Computed values

- [Ag(NH2OH)2(H2O)]+ in aqueous media, T-shaped, singlet, ligand bound by 2 amine N, protonated at O on N ×2; ligand, in any protonation state: hydroxylamine: B3LYP-D4/C-PCM with no outer waters r(Ag–N_amine) 2.166 Å, Ag–OH2 bond length 2.907 Å